[r2SCAN+rVV10] vacuum-separated HfO2 (011) slab containing 8 cation layers and constructed from the monoclinic structure (space group P21/c), with 4 H2O taken up on each face per 37 Å² cell (remark: not checked against measurements): E_rel w.r.t. monoclinic P21/c bulk and H2O(g) at 0 K = -155.5 meV per cation